First-principles data

atomic Cl adsorbed on bare wurtzite ZnO(10-10), at an adsorbate coverage of 0.75 per square nanometre / r2SCAN+rVV10 (remark: a self-trapped state could be lower; the gap nearly closes, so it's sensitive to the cell and method) / length of the shortest adsorbate-to-surface Cl-Zn bond: 2.36 Å
the reaction Ru(cod)(CO)3* + O* → Ru(CO)3* + cyclo[CH(O)CH2CH2CHCHCH2CH2CH]* on Ru(0001), cod: 1,5-cyclooctadiene / rev-vdW-DF2 (remark: this method missed its lab check; a ligand is bound by another atom than usual; the barrier may be too low, as DFT didn't follow the whole path; a much lower path may exist; only an estimate, as no saddle converged) / E<sub>act</sub> vs. separately adsorbed reactants: 3.82 eV